Calculated properties

With r²SCAN+rVV10, we obtain for MnI2·2H2O (Cm) a mass density of 3.53 g/cm³, an energy relative to competing phases of 40 meV/atom and an E_coh per atom of 3.33 eV atom⁻¹.